[r2SCAN] KRhF6 (R-3), (11-20) surface, 3.7 Å film: net magnetization = 0.25 μB/atom
[PBEsol] Cr6PtRh5 (Immm, #71), (001) slab, 5.6 Å thick (remark: doubtful: the cells may be in different spin or electronic states, so their differences needn't come from the stated change): net magnetization = 0.53 μB/atom
[r2SCAN] CoFe2Ni2Pt (P4mm, #99), (110) slab, 5.5 Å thick: net magnetization = 1.66 μB/atom
[PBEsol] Cu2MnNi (I-4m2, #119), (100) slab, 7.2 Å thick: net magnetization = 1.09 μB/atom
[PBEsol] Co3Pt4W2 (C2/m, #12): net magnetization = 0.30 μB/atom
[DD-r2SCANH] AgCuMnS4Si (I-4, #82): net magnetization = 0.62 μB/atom
[r2SCAN] Br2Cl4Rb2Ru (I4/mmm, #139), (100) slab, 3.6 Å thick: net magnetization = 0.22 μB/atom
[r2SCAN] PtCoGe, (010) film, about 9 Å thick (on the ordered crystal's own axes), with Ru for the outermost Co: net magnetization = 0.42 μB/atom